Formula	Symmetry	System	Method	Result
hexagonal EuPdP	P6_3/mmc	-	HSE06	calculated band gap 0.0 eV
tetragonal Sr3PbTe4	P4/mmm	neutral interstitial strontium (Sr_i), 32-atom supercell, referenced to the pure elements	PET-OMat-S (machine-learned potential)	formation energy -0.4 eV
Hf2CSb	R-3m	Si substituting for Sb, 1 in 7	PET-MAD-S 1.6 (machine-learned potential)	substitution energy 0.3 eV
cubic LiTaRuSi (110)	F-43m	6.4 Å thin film	SevenNet-0 (machine-learned potential)	surface energy 1.2 J/m2
Ba4Sr4CuAg3Sb4	P-43m	-	HSE06	median energy of the optical transitions 1.135 eV
Ta3NbNi16Al4	P-43m	-	PET-OMat-S (machine-learned potential)	volume 12 Å³/atom
monoclinic Sr3Pd2Ge4	C2/m	-	PBEsol	volume 24 Å³/atom
AuIn	-	(001) film, about 13 Å thick, with Ag for the outermost In	r2SCAN	work function 4.4 eV
monoclinic Rh2CoSe6	C2/m	-	HSE06	density of states within about 0.2 eV of the Fermi level 0.185 states/eV per atom
monoclinic K2Li2RhO4	C2/m	-	PBEsol	largest spin moment on one atom 0.538 μB
W6Ni7	R-3m	-	EAM (force field)	shear modulus (Hill average) 90.26 GPa; Young's modulus (Hill average) 237.2 GPa; elastic constant C11 367.2 GPa; elastic constant C12 160.3 GPa; elastic constant C13 131.6 GPa; elastic constant C33 334.6 GPa
tetragonal BaFeRhP2 (100)	I-4m2	5.8 Å thin film	HSE06	work function 3.6 eV